{"compound": "gas-phase reaction Al(N(CH3)2)2Cl → Al(N(CH3)2)(CH3N)Cl + CH3", "method": "ωB97M-V//PBE0-D3(BJ)", "remark": "not checked against measurements", "molar reaction enthalpy at 298 K [kJ mol⁻¹]": 364.1}
{"compound": "on Ru(0001), the step Ru(cyclo-CCHCHCHCH)(a) → Ru(a) + cyclo-CCHCHCHCH(a)", "method": "harmonic transition-state theory on optB88-vdW//rev-vdW-DF2", "remark": "the same calculation in rev-vdW-DF2 missed its lab check on barriers", "log₁₀ of the forward rate constant k_f (s⁻¹) at 200 °C": 5.2, "log₁₀ of the forward rate constant k_f (s⁻¹) at 300 °C": 6.6, "log₁₀ of the forward rate constant k_f (s⁻¹) at 400 °C": 7.6, "log10(k_rev/s⁻¹) at 300 °C, per site at unit coverages": 10.1}
{"compound": "ZrCp(NMe2)3 adsorbed on bare α-Al2O3(0001)", "system": "coverage 0.73 per nm², intact", "method": "HSE06-D3//r2SCAN+rVV10", "remark": "not checked against measurements; partly dissociated, with a bond stretched by over 18%; at best metastable, as a reacted form is lower in r2SCAN+rVV10", "E_ad (negative values indicate attraction to the surface) [eV]": -4.59}
{"compound": "In-Ga-Zn oxide (amorphous, 10:1:1 metal atomic ratio)", "system": "O atom (bonded to 3 In and 1 Zn; 3.32 Å from the defect) at interstitial H (charge -1; as a hydroxyl; nearest metals Ga at 2.4 Å, In at 2.8 Å, In at 3.0 Å, In at 3.1 Å and In at 3.1 Å)", "method": "HSE06 on r2SCAN geometries", "remark": "such values missed their lab check; a learned potential made the glass; metals trap two of the electrons, and in HSE06 such forms are almost never as stable as charge +1; includes a lasting rearrangement of the glass", "C_Q (e²qQ/h) of ¹⁷O [MHz]": 2.45}
{"compound": "diamond (carbon)", "system": "vacant C lattice site, charge +2, no free-carrier scattering", "method": "PBEsol (partly with r2SCAN force constants) + T-matrix and Boltzmann transport", "remark": "the same calculation in r2SCAN missed its lab check on dopants that give free carriers; from a small supercell, whose images affect the defect strongly; a lower structure may have been missed; this charge state may not be the stable one", "lattice thermal conductivity κ_L (300 K, 1e17 defects/cm³) [W/mK]": 2300, "phononic thermal conductivity at 300 K with 1 × 10¹⁸ defects per cubic centimeter [W/mK]": 2180, "phonon contribution to the thermal conductivity at 300 K with 1 × 10¹⁹ defects per cm³ [W/mK]": 1540, "κ_latt(300 K) at a defect concentration of 1×10²⁰ cm⁻³ [W/mK]": 642, "κ_lat(300 K) at a defect concentration of 1×10²¹ cm⁻³ [W/mK]": 222}
{"compound": "B2 ScRh", "space_group": "Pm-3m, no. 221", "system": "r2SCAN structure", "method": "HSE06 + Boltzmann transport with a constant mean free path", "remark": "not checked against measurements", "transverse orbital magnetoresistance Δρ/ρ at Bλ = 100 T nm (averaged over three axes) [%]": 2.7, "transverse orbital magnetoresistance Δρ/ρ at Bλ = 1000 T nm (averaged over three axes) [%]": 63, "three-axis-averaged longitudinal orbital magnetoresistance at Bλ = 100 T·nm [%]": 0.28, "three-axis-averaged longitudinal orbital magnetoresistance at Bλ = 1000 T·nm [%]": 2.4}
{"compound": "antiperovskite La3PbC", "system": "r2SCAN structure", "method": "HSE06 + Boltzmann transport with a constant mean free path", "remark": "the same calculation in r2SCAN missed its lab check", "n_H(295 K) from the magnitude of the mean Hall coefficient [×10²² cm⁻³]": 0.760, "Hall mobility μ_H at 295 K per nanometer of mean free path [cm²/(V s)]": 3.22}
{"compound": "the reaction Ti(C6H6)2* → Ti(cyclo[CCHCHCHCHCH])(C6H6)* + H* on Al-terminated γ-TiAl(110)", "method": "RPBE//rev-vdW-DF2", "remark": "may include the slab's own magnetism; the barrier may be too low, as DFT didn't follow the whole path; the reactant is unbound in this method, so this means little", "activation barrier relative to the adsorbed reactant [eV]": 0.86}
{"compound": "β-Si3N4(0001) with 6.0 NH2 and 6.0 NH per nm²", "system": "etch step (*N)2(*NH)Si(OCH3) + HF(g) + H2O(g) → (*N)2(*NH)SiF + CH3OH(g) + H2O(g) (HF replacing OCH3, with H2O as the proton's relay), 1.50 nm² cell", "method": "rev-vdW-DF2//r2SCAN+rVV10", "remark": "r2SCAN+rVV10 missed its lab check on barriers; a lower path may exist", "E(TS) − E(adsorbed reactants) [eV]": 1.66, "transition state energy E_TS referenced to the free reactants [eV]": 0.40, "reverse barrier from the adsorbed products [eV]": 1.70}
{"compound": "a-InGaZnO4", "system": "Zn atom (bonded to 4 O; 2.87 Å from the defect) at interstitial H (charge -1; as H on metal; nearest metals Ga at 1.6 Å, Zn at 2.9 Å, Ga at 3.2 Å, In at 3.2 Å and Ga at 3.3 Å)", "method": "DFT (r2SCAN)", "remark": "such values missed their lab check; a learned potential made the glass; usually not the lowest form at this charge", "QCC C_Q for Zn-67 [MHz]": 13.8, "quadrupole asymmetry parameter η": 0.62}
{"compound": "the reaction C2H4* → 2 CH2* on Si-terminated C49-TiSi2(021) (axes a < c < b)", "method": "harmonic transition-state theory on rev-vdW-DF2", "remark": "this method missed its lab check on barriers", "log₁₀ of the forward rate constant k_f (s⁻¹) at 200 °C": 5.4, "log₁₀ of the forward rate constant k_f (s⁻¹) at 300 °C": 6.7, "log₁₀ of the forward rate constant k_f (s⁻¹) at 400 °C": 7.7, "log10(k_rev/s⁻¹) at 300 °C, per site at unit coverages": 5.8, "log₁₀ of the surface reaction probability per collision from the gas phase at 300 °C": -0.4}
{"compound": "1T-rhodium ditelluride", "space_group": "P-3m1, no. 164", "method": "DFT (r2SCAN)", "remark": "without dispersion, so weakly bound layers or chains may lie too far apart", "unit-cell edge length a [angstrom]": 3.938, "c lattice constant [angstrom]": 5.527, "experimental value": "a = 3.92, c = 5.41 Å (CdI2 type, high-temperature form, quenched from 1200 C, X-ray diffraction)"}
{"compound": "single gas-phase pair of neutral Si and Bi atoms", "system": "lowest electronic state found, spin-unrestricted", "method": "scalar-relativistic r2SCAN", "2M_S at R = 0.6 Å": 1, "2M_S at R = 0.7 Å": 1, "2M_S at R = 0.8 Å": 1, "2M_S at R = 0.9 Å": 1, "2M_S at R = 1 Å": 1, "2M_S at R = 1.1 Å": 1}
{"compound": "single Cd adatom on free-standing monolayer h-BN with a six-atom ring vacancy", "system": "where it lands", "method": "r2SCAN+rVV10", "remark": "this method missed its lab check", "d_⊥ from the sheet mid-plane [angstrom]": 0.00}
{"compound": "anatase cell of 8 TiO2 units with aluminum replacing 2 of the titanium atoms and 2 H in the interstices", "system": "lowest arrangement found, stress-free, space group P21", "method": "r2SCAN+rVV10", "remark": "not checked against measurements", "mean Ti–X distance (X = bonded atom) [angstrom]": 1.935, "smallest nearest-neighbor distance around Ti [angstrom]": 1.879, "ECN of Ti": 5.7, "maximum Ti displacement from the ideal position [angstrom]": 0.12, "mean Al–X distance (X = bonded atom) [angstrom]": 1.900, "smallest nearest-neighbor distance around Al [angstrom]": 1.859}
{"compound": "zinc-blende indium phosphide", "space_group": "F-43m, no. 216", "system": "O substitutional on P (O_P), charge 0, spin 1/2, about Td symmetry, nucleus: P with 4 In at 2.56 Å, 10.22 Å from the atom with the most spin, mean of 4 alike", "method": "PBEsol on HSE06 geometries", "N↑ − N↓ in the atom's Voronoi cell [electrons]": 0.001}
{"compound": "amorphous Ta2O5 with 4.7 OH per 100 Å² of surface", "system": "reaction O-[C4H12NSi]* + HfCl4 → O-HfCl3* + [C4H12NSi]Cl at a full inhibitor layer of bis(dimethylamino)dimethylsilane (bound by SiMe2(NMe2)2 + H* → SiC4H12N* + C2H7N; 3.1 per nm²), less one molecule per cell,, 1.27 nm² cell", "method": "optB88-vdW//r2SCAN+rVV10", "remark": "not checked against measurements; one patch of a glass that a learned potential made; the slab has a lower form", "ΔE_TS (vs. separated reactants) [eV]": 0.71, "adsorbed-product state energy with respect to the isolated reactants [eV]": -0.62}
{"compound": "V_Ge center in the near-interface region of SiO2-on-Si0.75Ge0.25(001) with Si0.75Ge0.25 strained in plane to Si", "system": "7.7 Å into the Si0.75Ge0.25 from interface 1, at a site bonded to 1 Ge + 3 Si", "method": "TASK", "remark": "one site in one model; not converged with the cell's size; the same calculation in HSE06 missed its lab check", "E(0/-1) − E_V, with E_V of Si0.75Ge0.25 [eV]": 0.19, "E(-1/-2) − E_V, with E_V of Si0.75Ge0.25 [eV]": 0.49}
{"compound": "an SnS-type monolayer of GeS", "system": "at -1% biaxial strain, in a form with the polar displacement turned along the zigzag axis, on the polar form's lattice", "method": "DFT-PBEsol", "remark": "not checked against measurements", "energy relative to the polar phase [meV per 4-atom cell]": 76.40}
{"compound": "the Σ59 (7-13)[11-2] symmetric tilt grain boundary in rock-salt ZrN", "method": "DFT (r2SCAN)", "remark": "not checked against measurements", "ideal work of separation referenced to relaxed pristine surfaces [J m-2]": 2.24, "perfect-crystal cleavage energy for the planes of the boundary [J m-2]": 4.52}
{"compound": "clean Cu(111)", "system": "reaction HfCp(NMe2)3 → Hf(C5H5)(NMe2)2* + NMe2* (HfCp(NMe2)3 = (cyclopentadienyl)tris(dimethylamido)hafnium) at a full inhibitor layer of butanethiol (bound by BuSH → C4H9S* + ½ H2; 6.1 per nm²), 1.48 nm² cell", "method": "optB88-vdW//r2SCAN+rVV10", "remark": "not checked against measurements; a surface atom is drawn up, over an unknown barrier; from a constrained structure, not a true saddle; includes a rearrangement of the surface; the inhibitors move aside, over an unknown barrier", "ΔE_TS (vs. separated reactants) [eV]": 1.70, "E_TS − E_IS, with the adsorbed state as initial state (IS) [eV]": 2.42, "TS energy on the inhibited surface relative to that on the uninhibited surface, each at its best site [eV]": 2.10}
{"compound": "gas-phase dissociative electron attachment e⁻ + SeMe(NCO) → Se(NCO) + CH3⁻", "method": "CCSD(T)//ωB97X-D3(BJ)", "remark": "not checked against measurements", "minimum energy thermochemically required for the reaction at 0 K [eV]": 2.55}
{"compound": "gas-phase reaction Rh(allyl)(cod) → Rh(cod) + allyl", "system": "cod: 1,5-cyclooctadiene", "method": "a collision-limit estimate on CCSD(T)//PBE0-D3(BJ)", "remark": "not checked against measurements; the program warned about an electronic state", "common logarithm of an upper bound on the high-pressure-limit rate constant in s⁻¹ at 200 °C": -16.3, "common logarithm of an upper bound on the high-pressure-limit rate constant in s⁻¹ at 300 °C": -10.0, "common logarithm of an upper bound on the high-pressure-limit rate constant in s⁻¹ at 400 °C": -5.5}
{"compound": "MoO2I* → MoOI* + O* on Mo(110) with 6.2 × 10¹⁴ O atoms/cm² present beforehand", "system": "1.12 nm² cell", "method": "rev-vdW-DF2", "remark": "this method missed its lab check on clean surfaces' barriers; the layer rearranges into a higher form than its reference, and a lower one may exist; the clean surface's value is doubtful", "transition-state destabilisation relative to the clean surface, both energies referenced to the gas (positive = less stable) [eV]": 1.65}